With r2SCAN+rVV10, we obtain for Cr(O2)F4 (space group P-1) a bulk modulus of 20 GPa.
With r2SCAN, we obtain for the 193Ir Mössbauer spectrum of YIr3Al2 intermetallic (space group P6/mmm) an isomer shift against Ir metal (Ir) of 0.29 mm/s.